DFT results

| Compound | Symmetry | Case | Theory | Remark | Result |
|---|---|---|---|---|---|
| LaSb2 | Cmce | neutral H at an interstitial site (H_i), Sb-rich limit, 24-atom supercell | r²SCAN | doubtful: it includes the strain energy of another functional's geometry | formation energy 0.2 eV |
| AlGaIn2N4 | P3m1 | (11-20) surface plane, film thickness 5.1 Å | LDA | - | ionization energy 5.4 eV |